Calculated properties

compound & symmetry & system & theory & remark & result \\
\hline
bismuth sulfide (Bi$_{2}$S$_{3}$) & Pnma & uniaxial [010] strain of -1% & PET-MAD-S 1.6+D3(BJ) (machine-learned potential) & - & energy relative to the unstrained cell 0.549 meV/atom; uniaxial stress, positive in tension -0.707 GPa \\
Cs2SnGeI6 & P4/m & -3% uniaxial strain along [001], other dimensions held & DFT-PBE & doubtful & energy relative to the unstrained cell 5.143 meV/atom \\
ZrTa$_{2}$ & I4/mmm & +3% strain along the [001] axis, no transverse cell relaxation & EAM (force field) & - & energy relative to the unstrained cell 11.57 meV/atom; uniaxial stress, positive in tension 6.194 GPa \\
germanium monosulfide (GeS) & R3m & biaxially strained by -1.5% in the (0001) plane & RPBE & doubtful: it relaxed to a cell whose proportions differ from the given one's by over 8% & energy relative to the unstrained cell 2.526 meV/atom; mean in-plane stress, positive in tension -1.069 GPa \\
cubic perovskite barium titanate & - & biaxially strained by -1.2% in the (111) plane & rSCAN & - & energy relative to the unstrained cell 5.247 meV/atom; mean in-plane stress, positive in tension -5.174 GPa \\
WMoSe4 & - & sheet, +2% biaxial strain in its plane & Stillinger-Weber (force field) & - & energy relative to the unstrained cell 10.96 meV/atom; mean in-plane stress, positive in tension 2.675 N/m \\
hafnium titanate (HfTiO$_{4}$) & P2/c & biaxially strained by -0.8% in the (001) plane & DFT-PBE & - & energy relative to the unstrained cell 1.497 meV/atom; mean in-plane stress, positive in tension -2.661 GPa \\
delta-molybdenum mononitride & P6$_{3}$mc & uniaxial [0001] strain of +2% & DFT-PBE & doubtful & energy relative to the unstrained cell 7.182 meV/atom \\